First-principles data

formula & symmetry & method & remark & magnetic moment per atom [μB per atom] \\
\hline
Pd$_{21}$Mn$_{11}$ & P4/mmm & r2SCAN & - & 0.7 \\
BeGeAsP & Cc & r2SCAN+rVV10 & - & 0.0 \\
Mg3Se2S & P-3m1 & r2SCAN+rVV10 & - & 0.0 \\
Mg2PtSi & P63/mmc & r2SCAN & - & 0.0 \\
NdNb2O6F & Imma & r2SCAN & 4f moments left out & 0.0 \\
Bi2Sn2S5 & P-3m1 & r2SCAN+rVV10 & - & 0.0 \\
Pd$_7$Mn$_3$ & I4/mmm & r2SCAN & the magnetic order is undecided & 0.0 \\
YTaN2 & Pnma & r2SCAN & - & 0.0 \\
Ba$_3$Te$_4$O$_{11}$ & P-1 & r2SCAN+rVV10 & - & 0.0 \\
Sn$_4$Ni$_{15}$Zr & P4/mmm & r2SCAN & - & 0.0 \\
lautite (CuAsS) & Pnma & r2SCAN+rVV10 & - & 0.0 \\
FeSi-type RuGe & - & PBEsol & - & 0.0 \\
CuMn$_2$B$_2$ & P4/mbm & r2SCAN & - & 1.1 \\
Fe$_3$Sr$_8$N$_8$ & C2/m & r2SCAN & the magnetic order is undecided & 0.0 \\
InCuTi$_2$ & I4/mmm & PBEsol & - & 0.0 \\
Ge5Si11 & P1 & r2SCAN & - & 0.0 \\